Calculated properties

* gaseous SnMe3(CH2SiMe3), name: trimethyl(trimethylsilylmethyl)tin: binary-encounter-Bethe (BEB) theory on Hartree-Fock orbitals with an ωB97M-V threshold (remark: not checked against measurements) total electron-impact ionization cross section at 10 eV 0.165 Å², total electron-impact ionization cross section at 12 eV 1.01 Å², total electron-impact ionization cross section at 15 eV 3.34 Å², total electron-impact ionization cross section at 20 eV 10.0 Å², total electron-impact ionization cross section at 30 eV 19.1 Å², total electron-impact ionization cross section at 50 eV 26.2 Å²
* Ir(EtCp)(cod) adsorbed on Al/Ir-terminated IrAl(110), cod: 1,5-cyclooctadiene: r2SCAN+rVV10//rev-vdW-DF2 (remark: the same calculation in rev-vdW-DF2 missed its lab check on binding energies) harmonic free energy of adsorption at 10 Pa (200 °C) 0.22 eV, harmonic free energy of adsorption at 10 Pa (300 °C) 0.51 eV, harmonic free energy of adsorption at 10 Pa (400 °C) 0.79 eV